Computed values

According to r2SCAN, CrPd6Au2 (P42/mnm) has a Pd–Au nearest-neighbor distance of 2.76 angstrom and a Cr–Pd nearest-neighbor distance of 2.77 angstrom.
At the r2SCAN level, Sr4CuSn8 (Pmm2) shows a ΔEf of -0.45 eV atom⁻¹.
At the r2SCAN level, NaBa4Al2B8O18Cl3 (P42nm) shows a stiffness coefficient c11 of 126 GPa, a stiffness coefficient c12 of 24.3 GPa, a stiffness coefficient c13 of 29.7 GPa, a stiffness coefficient c33 of 141 GPa, a stiffness coefficient c44 of 40.6 GPa and a stiffness coefficient c66 of 17.3 GPa.
According to r2SCAN+U, SrNi2Fe(PO4)3 (Imma) has a stiffness coefficient c44 of 51.8 GPa, a stiffness coefficient c55 of 66.4 GPa and a stiffness coefficient c66 of 58.6 GPa.
According to r2SCAN+rVV10, W3MoTe4Se4 (P3m1) has a pressure derivative of the band gap of 45.6 meV/GPa, a computed change in band gap per unit volumetric strain of -1.66 eV, a computed dE_g^dir/d ln V of -1.66 eV and a bulk modulus of 36.4 GPa.
According to r2SCAN, Na3CeEr2S6 (C2/m) has an electron effective mass along the b axis of 0.81 m_e, an electron effective mass perpendicular to the bc plane of 0.82 m_e and an electron effective mass along [001] of 0.85 m_e.
According to r2SCAN, La5Sn3As (P63/mcm) has a wavelength at the reflectance minimum of 700 nm and a reflectance at the dip minimum of 42 %.
According to r2SCAN, Y4ZnInAl2 (R-3m) has an average Y Bader charge of 1.39 e, an average Zn Bader charge of -1.23 e, an average In Bader charge of -1.38 e and an average Al Bader charge of -1.48 e.
At the r2SCAN level, Sc2Pd6Ga (R-3m) shows a ΔEf of -0.72 eV atom⁻¹.
According to r2SCAN, B2 TmMg (Pm-3m) has a K0 of 47 GPa.
At the r2SCAN level, C10H6B2N4F4 (C2/m) shows a r2SCAN Eg w/o SOC of 3.99 eV.
According to r2SCAN, Hf2NiPd (C2/m) has a computed energy gap of 0.00 eV.
At the r2SCAN level, Au5Zn4In (P4/mmm) shows an Au–Zn nearest-neighbor distance of 2.73 angstrom and an Au–In nearest-neighbor distance of 2.99 angstrom.
According to r2SCAN, LaNiGaN (P4/nmm) has an average QTAIM atomic volume of La of 19.8 Å3, an average QTAIM atomic volume of Ni of 15.1 Å3, an average QTAIM atomic volume of Ga of 14.6 Å3 and an average QTAIM atomic volume of N of 15.0 Å3.
At the r2SCAN level, Ca8Ir2Ga (C2/m) shows a reflectance (λ = 450 nm) of 47 %, a reflectance (λ = 550 nm) of 51 %, a reflectance (λ = 633 nm) of 56 % and a reflectance (λ = 650 nm) of 56 %.
At the r2SCAN level, MnCu4Zn15 (P4/mmm) shows an average QTAIM atomic volume of Mn of 12.7 Å3, an average QTAIM atomic volume of Cu of 13.3 Å3 and an average QTAIM atomic volume of Zn of 13.3 Å3.
At the r2SCAN level, LaRhPF (P4/nmm) shows a La-site Vzz of -5.05 ×10²¹ V/m², an asymmetry parameter of the electric field gradient at La of 0.00, a La quadrupolar coupling constant CQ (absolute value) of 25.1 MHz, a highest zero-field quadrupole resonance frequency of the La nuclei of 5.39 MHz, a Rh-site Vzz of -2.48 ×10²¹ V/m² and an asymmetry parameter of the electric field gradient at Rh of 0.00.
At the r2SCAN level, YPdZnGa2 (I-4m2) shows a ρ × λ (worst axis) of 12.1 ×10⁻¹⁶ Ω m².
According to r2SCAN+rVV10, Cs3HBr2 (P-3m1) has an energy separation between the two highest valence bands of 1.69 eV.
According to r2SCAN, Sr2PtGa7 (P-4m2) has an unscreened free-electron (Drude) plasma energy of 5.05 eV, a lowest principal unscreened plasma frequency of 3.36 eV, an energy of the lowest-lying plasmon of 13.03 eV, a plasmonic FOM (−Re ε/Im ε) at 633 nm of 0.01, a solar-weighted absorptance of an optically thick sample of 38 % and a visible light transmittance of a 10 nm film of 18 %.
At the r2SCAN level, Ir6ZnGa5 (Cmmm) shows a number of 4p electrons per gallium atom in filled states of 2.2 and a centroid of the occupied Ga 4p PDOS (EF = 0) of -5.48 eV.
At the r2SCAN level, Pd2AlSn4 (R-3m) shows an unscreened free-electron (Drude) plasma energy of 5.43 eV, a lowest principal unscreened plasma frequency of 5.08 eV, an energy of the lowest-lying plasmon of 13.95 eV, a plasmonic FOM (−Re ε/Im ε) at 633 nm of 0.27, a solar-weighted absorptance of an optically thick sample of 30 % and a visible light transmittance of a 10 nm film of 14 %.
According to r2SCAN, HfZn2 (P-62m) has a number of 5d electrons per hafnium atom in filled states of 3.6, a centroid of the occupied Hf 5d PDOS (EF = 0) of -2.10 eV, a number of 3d electrons per zinc atom in filled states of 9.9 and a centroid of the occupied Zn 3d PDOS (EF = 0) of -7.59 eV.
At the r2SCAN level, Ba2AuGa (P21/m) shows a spectral width of the hyperbolic regime of 0.00 eV and an average imaginary part of the interband relative permittivity (800–2500 nm) of 28.
At the r2SCAN shifted to the HSE06 gap level, CuSbOSe (Pmc21) shows a static refractive index n(0) of 3.04, an ion-clamped dielectric constant of 9.24, a refractive index at 589 nm of 3.52, a long-wavelength Δn of 0.249, a birefringence Δn at 589 nm of 0.710 and a lowest photon energy with direct absorption coefficient α_dir ≥ 1 μm⁻¹ of 1.57 eV.
At the HSE06 level, BaSrZnAs2 (Cmc21) shows a computed energy gap of 1.14 eV.
According to r2SCAN+rVV10, Rb5CeO4 (Cmmm) has a L* of 28, a colour parameter a* of -1, a b* (CIELAB color) of -14 and a CIE 1976 a,b chroma of 14.
According to r2SCAN+rVV10, defect chalcopyrite ZnIn2Te4 has a stiffness coefficient c16 of 0.3 GPa.
At the r2SCAN+U level, BaLaCrO4 (I4mm) shows a stiffness coefficient c11 of 265 GPa, a stiffness coefficient c12 of 76.7 GPa, a stiffness coefficient c13 of 89.6 GPa, a stiffness coefficient c33 of 252 GPa, a stiffness coefficient c44 of 64.2 GPa and a stiffness coefficient c66 of 78.8 GPa.
According to r2SCAN, Y4Rh3Ga (Pmm2) has a shear modulus G of 25.9 GPa, an elastic modulus (E) of 70.9 GPa, a Poisson ratio of 0.37, a ρ_calc of 7.00 g/cm3, a bulk modulus of 87.5 GPa and a universal anisotropy index A^U of 1.2.
At the r2SCAN level, Ti4SnSb2 (I-42d) shows a ΔEf of -0.47 eV atom⁻¹.
At the r2SCAN level, LaMgFeAl2 (P4/mmm) shows a La-site Vzz of -0.02 ×10²¹ V/m², a Mg-site Vzz of -2.66 ×10²¹ V/m², an asymmetry parameter of the electric field gradient at Mg of 0.00, a Mg quadrupolar coupling constant CQ (absolute value) of 12.8 MHz, a highest zero-field quadrupole resonance frequency of the Mg nuclei of 3.84 MHz and a Fe-site Vzz of 0.30 ×10²¹ V/m².